Simulation summary

Q: What does LAK give for the Ga(Cd) defect in CdGeN2 (cadmium germanium nitride) in #122 (1 in 10) (remark: doubtful: it includes the strain energy of another functional's geometry)?
A: The ΔE_sub is 0.23 eV.

Task: estimate the r2SCAN+rVV10 result for the Cu(Ag) defect (site 2 of 4) in Ag4HgGe2S7 in #9 (1 in 8).
Answer: ΔE_sub -0.32 eV